{"formula": "InGaZnO4", "sg": "P2/m", "case": "Li on Zn's site next to N on O's site, Ga and Zn ordered in rows, charge -1, spin 1/2, on the O site with 2 Ga and 2 Zn at a mean 2.03 Å, about Cs symmetry, nucleus: O with 1 Zn at 2.05 Å and 3 In at 2.15 Å, 2.9 Å from the atom with the most spin", "xc": "DD-PBE0 on HSE06 geometries", "a_iso(¹⁷O) [MHz]": -8.02, "¹⁷O anisotropic hfi parameter (A∥ − a)/2 [MHz]": -3.40, "¹⁷O quadrupole coupling constant [MHz]": 0.91, "net unpaired spin inside the atomic Voronoi polyhedron [electrons]": 0.017}
{"formula": "alpha-Al2O3", "sg": "R-3c", "case": "Cu on Al's site, charge +1, spin 1/2, about C1 symmetry, nucleus: O with 1 Cu at 1.86 Å and 3 Al at 1.90 to 2.05 Å, 1.86 Å from the atom with the most spin", "xc": "HSE06 hybrid DFT", "a_iso(¹⁷O) [MHz]": -7.37, "¹⁷O anisotropic hfi parameter (A∥ − a)/2 [MHz]": 5.54, "¹⁷O quadrupole coupling constant [MHz]": -9.30, "η_EFG": 0.37, "net unpaired spin inside the atomic Voronoi polyhedron [electrons]": -0.034, "s contribution to the site's PAW-sphere spin magnetisation [electrons]": 0.001}